Computed values

Be4SiO3N2 in No. 36; AFQMC on cohesion (against r²SCAN); ΔE_coh (AFQMC − DFT): -0.07 eV atom⁻¹
Cu2O(SeO4) in C2/c, transition: Néel; HSE06 fit to orders; mean-field T_N from exchange constants fitted to magnetic orderings in HSE06: 55 K; θCW (HSE06, fit to magnetic configurations): -5 K; magnon bandwidth W from a fit to HSE06 energies of magnetic configurations: 41 meV; HSE06 magnon velocity vm by the energy-mapping method: 5.7 km/s
Sc3WO6 in Ia-3; r²SCAN+U; magnetic moment: 0.00 μB per atom
BC6N in No. 160; AFQMC on cohesion (with the RPA's size correction); AFQMC cohesive energy: 7.22 eV atom⁻¹; relative correlation contribution to the cohesive energy: 31 %
LiZn2ScS4 in No. 166; DFT (r2SCAN); volume: 19.0 Å^3/atom
C20H2O10N20Se18 in P-1; r²SCAN+D4; E_form: 0.15 eV atom⁻¹
Ba2CuSbO6 in No. 225; r²SCAN+U; maximum atomic magnetic moment μ_max: 0.90 μ_B; saturation magnetization: 0.00 T; spin polarization ratio at the Fermi energy (absolute value): 0.00 %; FM stabilisation energy against the most favourable competing order: -43 meV per magnetic atom
Nb3S4 in Pnnm; r²SCAN+rVV10; volume: 17.5 Å^3/atom
In2Sn3Si2 in No. 1; DFT (r2SCAN); E_form: 0.07 eV atom⁻¹
Cs2TaNBr4 in No. 99; HSEsol; volume: 34.6 Å^3/atom
MnFeAl2 in No. 139, double counting: fixed, bands: pbesol, kelvin: 600; PBEsol+DMFT at 600 K with a fixed double counting, paramagnetic; energy gap from paramagnetic DMFT: 0.0 eV; long-lived local magnetic moment (DMFT): 2.91 μ_B; DMFT instantaneous local magnetic moment: 3.18 μ_B
Ru2SiO7 in No. 15; r²SCAN+rVV10; crystal density: 5.28 g/cm³; signed distance to the hull of all other phases (positive above): 71 meV/atom; cohesive energy: 5.41 eV atom⁻¹